First-principles data

Co4AsP3Te4 (space group Cm, monoclinic) | HSE06 (remark: doubtful: it includes the strain energy of another functional's geometry) | formation energy -0.27 eV/atom
V5Mn4Cu (space group P4/mmm) | PBEsol | formation energy -0.20 eV/atom
K2RbAsF6 (space group Fm-3m) | PBEsol | formation energy -2.46 eV/atom
Ca2VO4 (space group I4/mmm, tetragonal) | PBEsol | formation energy -2.88 eV/atom
HfVSe2Te2 (space group Cm, monoclinic) | r2SCAN+D3(BJ) | formation energy -0.92 eV/atom
Hg4ZnS4Se (space group R3m, rhombohedral) | PBEsol | formation energy -0.28 eV/atom
BeCu2SiTeSe3 (space group Pm, monoclinic) | PBEsol | formation energy -0.23 eV/atom
Co2Ir3Al4 (space group Pmmm) | r2SCAN (remark: doubtful: it includes the strain energy of another functional's geometry) | formation energy -0.41 eV/atom
La4AuAg2In (space group R-3m, rhombohedral) | optB88-vdW (remark: doubtful: it includes the strain energy of another functional's geometry) | formation energy -0.45 eV/atom
Ba3Ga3Si2SbO14 (space group P321, trigonal) | WC (remark: doubtful: it includes the strain energy of another functional's geometry) | formation energy -2.46 eV/atom
Hg3SnPb2As3Sb3 (space group Cm, monoclinic) | PBEsol | formation energy 0.12 eV/atom
Ti5Co6Cu (space group Immm, orthorhombic) | MACE-MPA-0 (machine-learned potential) | formation energy -0.36 eV/atom